compound; symmetry; system; theory; remark; result
AlH3Cl(a) + WO2Cl(a) → WHO2Cl(a) + AlH2Cl(a) on a W(110) surface; -; -; RPBE//rev-vdW-DF2; this method puts whole depositions too far uphill; reaction energy (each species adsorbed separately) 0.33 eV
beta-Si3N4; P6_3/m, #176; v_N-Mg_Si, charge 0, spin 1/2, on the N site with 3 Si at a mean 1.73 Å, about Cs symmetry, nucleus: N with 3 Si at 1.69 to 1.75 Å, 1.69 Å from the atom with the most spin; PBEsol on HSE06 geometries; this charge is never the stable one; "isotropic ¹⁴N hyperfine coupling a 16.2 MHz; axial ¹⁴N hyperfine coupling b (A∥ = a + 2b) 3.17 MHz; quadrupole coupling eQVzz/h of ¹⁴N -1.87 MHz; net spin on the atom (in its Voronoi cell) 0.066 electrons"
gas-phase reaction Nb(NEtMe)5 + NH3 → Nb(NH2)(NEtMe)4 + HNEtMe; -; -; ωB97M-V//PBE0-D3(BJ); "not checked against measurements; the barrier from the reactants' complex may be much higher"; "activation enthalpy at 298 K (one step, from separated reactants) 31.8 kJ/mol; Gibbs energy of activation at 298 K and 1 bar (one step, from separated reactants) 82 kJ/mol; Gibbs energy of activation at 500 K and 1 bar (one step, from separated reactants) 115 kJ/mol; Gibbs energy of activation at 700 K and 1 bar (one step, from separated reactants) 148 kJ/mol"
bare Ru(0001); -; "reaction RuO4 → RuO3* + O* at a full inhibitor layer of CF3COOH (bound by CF3COOH → C2O2F3* + ½ H2; 6.3 per nm²), 1.57 nm² cell"; r²SCAN+rVV10; the inhibitors move aside, over an unknown barrier; "reacting Ru-O distance at the transition state (shorter of two) 2.10 Å; reacting Ru-O distance at the transition state (longer of two) 3.03 Å"
the gas-phase reaction YCp2(nPr) → YCp2 + nPr; -; -; r²SCAN-D4//PBE0-D3(BJ); not checked against measurements; bond dissociation enthalpy at 298 K 264.1 kJ/mol
polar o-HfO2 with 18.8% of the cations replaced by Sc and 4.69% of the O sites left vacant as compensation; -; zero stress, single Hf26Sc6O61 SQS cell, homogeneous polarization switching with polar and spacer layers interchanged; r²SCAN+rVV10; "the polar phase is strongly distorted; a more distorted form of the stress-free polar phase is lower"; "volume per cation site (at the transition state) 33.06 Å³; calculated band gap (at the transition state) 4.39 eV"
Mo(CO)2(NO)* dissociation into Mo(CO)2* and NO* on Mo(110); -; -; optB88-vdW//rev-vdW-DF2; this method puts whole depositions too far uphill; reaction energy (each species adsorbed separately) 0.02 eV
α-cristobalite SiO2(101) with 4.9 single silanols per nm²; -; band of the bend of OH bonded to Hf and Si (one mode per cell) at the reacting site after the step Hf-O-H* + ZrCl4 → Hf-O-ZrCl3* + HCl (earlier: HfCl4 binds at O-H and loses Cl as HCl, then H2O replaces the grafted group's Cl with OH, releasing HCl (three times)), 1.6 nm² cell; GGA-PBEsol; "such values missed their lab check in r2SCAN+rVV10; the product may have lower forms"; harmonic wavenumber 1058 cm-1
vanadium-doped 2H-WS2 (P63/mmc) at a doping concentration of 2.3×10²¹ cm⁻³ (12.5% of W sites); -; bulk layered host at its undoped r2SCAN+rVV10 lattice constants, regularly spaced neutral dopants, without spin-orbit effects; LAK on r²SCAN+rVV10 geometries; not checked against measurements; "shift of the valence band edge on doping (aligned at the host's cores) 0.248 eV; spectral weight kept by the valence band edge 91 %; share of the valence band edge on V 26 %; shift of the conduction band edge on doping (aligned at the host's cores) 0.099 eV; spectral weight kept by the conduction band edge 97 %; share of the conduction band edge on V 20 %"
ZrO2:(Lu,Nb) in the polar Pca2₁ phase, on 3.12% and 3.12% of cation sites respectively; -; σ = 0, Zr30LuNbO64 SQS (one configuration), homogeneous P reversal through P4_2/nmc; HSE06 on r²SCAN+rVV10 geometries; not checked against measurements; switching barrier 37.1 meV per formula unit
Zr(NEt2)4 adsorbed on bare Cu(111); -; molecular adsorption, coverage 0.67 nm⁻²; r²SCAN+rVV10; -; "shortest bond from adsorbate H to surface Cu 2.03 Å; largest change in Zr-N bond length on adsorption 0.029 Å; largest change in C-H bond length on adsorption 0.028 Å; largest change in C-N bond length on adsorption -0.020 Å"
reduced-density amorphous InGaZnO4 (ρ = 5.53 g cm⁻³); -; O atom (of those within 4 Å) whose 1s level changes most at an O vacancy (charge 0); r²SCAN with half a core hole; "such values missed their lab check; a learned potential made the glass; some sites may ionize in a larger cell; some sites include a lasting rearrangement of the glass"; "onset of the O K-edge absorption (where the cross-section reaches 0.25 Mb, with 1 eV broadening, calibrated to ZnO's measured peak, mean over 16 sites) 531.79 eV; onset of the O K-edge absorption (where the cross-section reaches 0.25 Mb, with 1 eV broadening, calibrated to ZnO's measured peak, lowest of 16 sites) 530.64 eV; onset of the O K-edge absorption (where the cross-section reaches 0.25 Mb, with 1 eV broadening, calibrated to ZnO's measured peak, highest of 16 sites) 532.48 eV; scatter (1σ) of the onset of the O K-edge absorption (over 16 sites) 0.56 eV; onset of the O K-edge absorption (where the cross-section reaches 0.25 Mb, with 1 eV broadening, calibrated to ZnO's measured peak, mean over the 3 sites where it's bonded to 2 Ga and 1 Zn) 532.32 eV; onset of the O K-edge absorption (where the cross-section reaches 0.25 Mb, with 1 eV broadening, calibrated to ZnO's measured peak, mean over the 5 sites where it's bonded to 1 In, 1 Ga and 1 Zn) 531.60 eV"
amorphous In-Ga-Zn oxide (In:Ga:Zn = 4:2:3); -; "O atom (bonded to 2 In, 1 Ga and 1 Zn; to 2 In and 1 Ga without the defect; 3.61 Å from the defect) at interstitial H (charge -1; as a hydroxyl; nearest metals In at 2.3 Å, In at 2.5 Å, Zn at 2.5 Å, In at 2.6 Å and In at 2.8 Å)"; LAK on r²SCAN geometries; "such values missed their lab check; a learned potential made the glass; metals trap two of the electrons, and in HSE06 such forms are almost never as stable as charge +1"; quadrupole coupling C_Q of ¹⁷O 2.40 MHz
a-TiO2 slab with 4.1 surface OH per nm²; -; "reaction O-H* + Hf(NMe2)4 → O-Hf(NMe2)3* + HNMe2 (Hf(NMe2)4 = tetrakis(dimethylamido)hafnium) at a full inhibitor layer of 3-hexyne (bound by hexyne + H* → C6H11*; 2.7 per nm²), less one molecule per cell,, slab cell with a surface area of 1.46 nm²"; r²SCAN+rVV10; "not checked against measurements; one patch of a glass that a learned potential made; the separated products may be too high"; reaction energy (from the separated reactants to the separated products) -1.77 eV
bcc Ta; -; point defect Cu_Ta; GGA-PBEsol; this method missed its lab check; "change in formation energy at a hydrostatic volume change of -1.5% -105 meV; change in formation energy at a hydrostatic volume change of +1.5% 98 meV; change in formation energy at -2% biaxial strain in the (110) plane -168 meV; change in formation energy at +2% biaxial strain in the (110) plane 92 meV; change in formation energy at -1% strain under uniaxial stress along [100] -22 meV; change in formation energy at +1% strain under uniaxial stress along [100] 14 meV"
acidic hydrolysis of [BF3-F]⁻ at the B-F bond by H3O⁺(aq); -; reactants plus 3 explicit H2O, etchant conc. 1 M, direct non-adduct route; ωB97M-V/SMD//B3LYP-D4; "this method missed its lab check; the change with temperature is unreliable"; "Gibbs energy barrier at 80 °C (largest rise from the reactants or any minimum reached first) 127.2 kJ/mol; log10 of the Eyring rate per bond in s⁻¹ (80 °C, 1 mol/L of etchant) -5.9; Gibbs energy barrier at 160 °C (largest rise from the reactants or any minimum reached first) 138.4 kJ/mol; log10 of the Eyring rate per bond in s⁻¹ (160 °C, 1 mol/L of etchant) -3.7"
Al(C2H5)2F adsorbed on the Al/Ni-terminated NiAl(110) surface; -; -; rev-vdW-DF2; this method missed its lab check; "adsorption energy (negative if bound) -1.48 eV; formation energy (against Al(s), CH4(g), HF(g) and H2(g)) 0.03 eV"
gas-phase reaction Zn(C2H5)Br → Zn(C2H5) + Br; -; -; rev-vdW-DF2//PBE0-D3(BJ); not checked against measurements; reaction enthalpy at 298 K 378.2 kJ/mol
SiO2 on strain-relaxed Si0.5Ge0.5(001); -; "O atom (bonded to 2 Si at 1.62 to 1.68 Å with an angle of 117°; 3.1 Å from the defect's centre; 0.4 Å into the amorphous SiO2 from the interface) at a Ge dangling bond (backed by two Si and one Ge) (charge 0; spin moment 1 μB; 1.4 Å into the Si0.5Ge0.5 from the interface) in a stack"; HSE; "one small model of the interface; the alloy is an ordered stand-in"; intrinsic-atomic-orbital (IAO) charge of O (ground state) -0.90 e
reaction 1/2 [CoCl2]2(g) + Si3H8(g) → CoSi2(s) + SiCl2(g) + 4 H2(g); -; -; r²SCAN+rVV10//rev-vdW-DF2; this method missed its lab check, putting depositions too far uphill; "electronic reaction energy -1.92 eV; reaction free energy with each gas at 1 bar (200 °C) -3.70 eV; reaction free energy with each gas at 1 bar (300 °C) -4.02 eV; reaction free energy with each gas at 1 bar (400 °C) -4.35 eV"
diamond cubic Si; -; point defect Tc_Si, charge 0, spin 1/2, about D2d symmetry, nucleus: Tc with 4 Si at 2.37 Å, part of the defect and with the most spin; DD-PBE0 on HSE06 geometries; -; net spin on the atom (in its Voronoi cell) 0.861 electrons
the gas-phase dissociation HfOCl⁺ → HfCl + O⁺; -; -; ωB97M-V//ωB97X-D3(BJ); not checked against measurements; dissociation energy at 0 K 13.45 eV
the gas-phase dissociative ionization e⁻ + RhCp → Rh + Cp⁺ + 2 e⁻; -; -; PBE0-D3(BJ)//ωB97X-D3(BJ); "not checked against measurements; a ground state's spin is unsure; an atom's spin-orbit lowering may be too small"; thermochemical threshold energy at 0 K 11.32 eV
Ti-site-substituted SrTiO3 in the perovskite structure (5 Hf per 8 f.u.); -; one special quasirandom structure, stress-free geometry, space group P1, pseudocubic a ≤ b ≤ c, mechanically clamped single domain at 0 K; r²SCAN+rVV10 with PBEsol's Born charges and ε∞; "this method missed its lab check; the cell is polar, so this may be a frozen ferroelectric's response; omits the quantum motion that keeps real SrTiO3 non-polar"; "mean static permittivity 44.9; static permittivity along a 41.2; static permittivity along b 43.8; static permittivity along c 49.7"
gas-phase ion-pair formation e⁻ + WEtF5 → WEtF4⁺ + F⁻ + e⁻; -; -; ωB97M-V//ωB97X-D3(BJ); not checked against measurements; thermochemical threshold energy at 0 K 9.13 eV
free-standing (001) slab of antipolar orthorhombic (Pbca) HfO2 with 6 cation layers; -; Miller indices referred to a 10.0 × 5.2 × 5.0 Å cell, clean surface; PBEsol on r²SCAN+rVV10 geometries; not checked against measurements; "surface energy (mean of both faces) 1.77 J/m²; energy relative to the bulk monoclinic (P21/c) phase 521.2 meV per cation; energy of the crystal that it was cut from relative to the bulk monoclinic (P21/c) phase 42.3 meV per cation; magnitude of the difference between its faces' vacuum levels 0.00 eV"
3C-SiC; F-43m, #216; point defect Ag_i, using elemental reference phases for the atomic chemical potentials; rev-vdW-DF2 with HSE06 band edges; "a lower state may be missing; not checked against measurements"; "formation energy with Fermi level in mid gap 9.29 eV; most stable charge with Fermi level in mid gap 1 e"
atomic oxygen adsorbed on the Ir(111) surface with 3.1 preadsorbed acetylacetonate ligands per nm²; -; 1.61 nm² cell, acac: acetylacetonate; optB88-vdW//rev-vdW-DF2; "the same calculation in rev-vdW-DF2 missed its lab check on clean surfaces; the layer rearranges into a lower form than its reference; the search may have missed a lower arrangement of the layer; the clean surface's cell may differ in width"; change in adsorption energy from the clean surface (positive if weaker) 0.13 eV
bare TiN(100) surface; -; "reaction MoCp2H2 → MoH2(C5H5)* + C5H5* (MoCp2H2 = bis(cyclopentadienyl)dihydridomolybdenum) at a full inhibitor layer of aniline (bound by aniline → C6H6N* + ½ H2; 4.5 per nm²), at a gas pressure of 10 Pa, in a 1.78 nm² simulation cell"; transition-state theory on optB88-vdW//r²SCAN+rVV10; "not checked against measurements; from a constrained structure, not a true saddle; the inhibitors move aside, over an unknown barrier; with estimated vibrations"; log10 of the reaction probability per collision (250 °C) -41.6
Rh; Fm-3m, #225; free-standing 1.1 nm thick (111) film, 5 atomic layers thick, top surface covered by an ordered hydrogen overlayer at 8 atoms nm⁻², T = 300 K, current ∥ [1-21]; r²SCAN; "not checked against measurements; magnetic here, unlike the bulk, perhaps spuriously; functionals differ widely on its moments"; "ballistic conductance per width (Fermi level shifted by -0.2 eV) 24.8 G₀/nm; ballistic conductance per width (Fermi level shifted by -0.1 eV) 23.9 G₀/nm; ballistic conductance per width (Fermi level shifted by +0.1 eV) 23.4 G₀/nm; ballistic conductance per width (Fermi level shifted by +0.2 eV) 22.9 G₀/nm"
C vacancy with 4 N in place of 4 Si beside it near the interface of SiO2 on the polar faces of 4H-SiC; -; Si-face (0001) 4H-SiC under study at interface 1 with SiO2, defect depth 3.8 Å in the 4H-SiC; HSE; one site in one model; "net spin moment (charge state +1) 1 μB; largest Hirshfeld spin of one atom, on C (charge state +1) 0.52 μB"
gas-phase dissociation Ru(PhEt)(dmbd) → Ru(PhEt) + dmbd; -; PhEt: ethylbenzene, dmbd: 2,3-dimethylbutadiene; PBE0-D3(BJ)//ωB97X-D3(BJ); not checked against measurements; bond dissociation energy at 0 K 3.66 eV